Simulation summary

We ran DFT-PBEsol on a (010)-oriented surface of Ag3BrI2 (Imm2, orthorhombic) (film thickness 20.2 Å) and found that its surface energy per unit area is 0.09 J/m².